rev-vdW-DF2 run on SiH adsorbed on Mo(110) precovered with 7.1 SiCl per nm², 1.12 nm² cell finished: d(Si_ads–Mo_surf), shortest = 2.46 Å, Si-H bond length of the adsorbed species = 1.49 Å
rev-vdW-DF2 run on SiH3OH adsorbed on Si-terminated Mo5Si3(110) finished: d(Si_ads–Mo_surf), shortest = 2.55 Å, d(H_ads–Mo_surf), shortest = 1.78 Å, O-H bond length of the adsorbed species = 0.97 Å, O-Si bond length of the adsorbed species = 1.66 Å, longest Si-H bond length in the adsorbate = 1.73 Å
rev-vdW-DF2 run on SiF2CH3 surface species on a Mo3Si(110) slab with silicon termination finished: d(Si_ads–Mo_surf), shortest = 2.57 Å, C-H bond length of the adsorbed species = 1.10 Å, C-Si bond length of the adsorbed species = 1.88 Å, Si-F bond length of the adsorbed species = 1.63 Å